DFT results

With r²SCAN, we obtain for a Zn atom (with a share of the trapped electrons; neighbours O at 1.95, 1.99 and 2.11 Å; nearest metal Zn at 2.52 Å; 2.46 Å from the defect) at an O vacancy holding one H (charge -1; as H on metal; the missing O was bonded to 1 Ga and 3 Zn; nearest metals Zn at 2.0 Å, Ga at 2.2 Å, Zn at 2.5 Å, Zn at 2.5 Å and Zn at 2.7 Å) in amorphous InGaZnO4 of low density (5.53 g/cm³) (remark: such values missed their lab check; a learned potential made the glass; it may ionize in a larger cell; metals trap two of the electrons, and in HSE06 such forms are almost never as stable as charge +1) a quadrupole coupling C_Q of ⁶⁷Zn of 30.8 MHz and a field-gradient asymmetry η of 0.33.